Crystal & Space group & System & Theory & Result & lab value \\
\hline
ScBe₂B & Cmcm & - & r2SCAN & formation energy per atom -0.4 eV atom⁻¹ & - \\
LiNiGa₂ & Fm-3m & spin-orbit: if heavy & phonons alone in r2SCAN, at 300 K & phonon-limited electrical resistivity at 300 K 7.17 micro-ohm cm; electron mean free path λ at 300 K (r2SCAN, with any SOC correction) 14.4 nm & - \\
Zr₂Si₃(010) surface & Pmmn & - & r2SCAN & surface energy 1.6 J/m² & - \\
lanthanum lutetium oxide (LaLuO₃) & Pnma & - & HSE06 & high-frequency dielectric constant 4.06; lowest zone-center optical phonon frequency 75 1/cm; highest zone-centre phonon wavenumber with the longitudinal-optical (LO) correction 632 1/cm & - \\
Ba₄SrLa₃Zn₃TaO₁₅ & P6₃mc & - & r2SCAN & mass density 6.56 g cm⁻³; ΔE vs. competing phases 2 meV per atom; cohesive energy per atom 5.79 eV atom⁻¹ & - \\
Be₄Si₃S₁₀ & C222 & - & r2SCAN+rVV10 & mass density 2.46 g cm⁻³; ΔE vs. competing phases 37 meV per atom; cohesive energy per atom 4.52 eV atom⁻¹ & - \\
Ga₃S₄ & Fd-3m & - & r2SCAN & volume 19 A^3/atom & - \\
TcCo₃Si₄ & R3 & - & r2SCAN & formation energy per atom -0.5 eV atom⁻¹ & - \\
SnSeS(01-14) surface & P-3m1 & - & r2SCAN+rVV10 & surface energy 0.4 J/m² & - \\
VMnRuOs & F-43m & - & r2SCAN & computed bandgap 0.0 eV & - \\
FeCoNi₄ & C2/m & - & phonons alone in PBEsol, with the spins held in order, at 300 K & phonon-limited electrical resistivity at 300 K 2.14 micro-ohm cm; phonon-limited electron mean free path at 300 K 70.3 nm & - \\
CuBeF4 & C2/c & - & r2SCAN+U & magnetization M 0.0 μB per atom & - \\
Ti2Zn2N & P-3m1 & - & r2SCAN+D4 & volume 13 A^3/atom & - \\
molybdic oxide (MoO₃) & Pc & - & HSE06 with independent particles, at long wavelengths & long-wavelength birefringence in the independent-particle approximation with HSE06 bands 0.131; static refractive index (HSE06, independent-particle approximation) 2.29 & MoO3 (Pnma): refractive index = 2.3 \\
HgAsP & Pna2₁ & temperature: 600, bands: hse06, carriers: holes, doping: 19 & AMSET without the carriers' screening of phonons (r2SCAN's bands fitted to HSE06's, with spin-orbit coupling) & AMSET-calculated hole mobility μ_h at 600 K 42 cm²/(V s); second-best-axis μ_p at 600 K computed with AMSET 34 cm²/(V s); ratio of POP to total scattering rate for holes in the pristine crystal at T = 600 K 91 %; 1/τ_POP (holes, pure crystal, 600 K) 81.4 per ps; AMSET-calculated mobility at 600 K for a hole concentration of 10¹⁹ cm⁻³ 38 cm²/(V s); electrical conductivity σ computed with AMSET for 10¹⁹ cm⁻³ hole doping at 600 K 60 S/cm & - \\
SnGe₂Si & I-42d & - & HSE06 & computed minimum direct energy gap 1.05 eV & - \\